bare NiAl(110), surface Ni atom (bonded to 6 Al and 3 Ni, and to C and Ni of the adsorbate; level with the adsorbate-free surface's top heavy atom; one of 2 alike) beside intact adsorbed Ni(CO)4, coverage 1.08 per nm² | r²SCAN+rVV10 (remark: partly dissociated, with a bond stretched by over 18%; at best metastable, as a reacted form is lower) | shortest bond length Ni-Al 2.42 Å | longest bond length Ni-Al 2.67 Å | shortest bond length Ni-Ni 2.66 Å | longest bond length Ni-Ni 2.88 Å | bond length Ni-C (to the adsorbate) 1.78 Å | bond length Ni-Ni (to the adsorbate) 2.51 Å